DFT results

r²SCAN+rVV10//rev-vdW-DF2 run on the reaction cyclo[C(CHCH2)CHCHCHCH]* → cyclo[C(CHCH)CHCHCHCH]* + H* on Ru(0001) (remark: not checked against measurements) finished: reaction energy (each species adsorbed separately) = -0.22 eV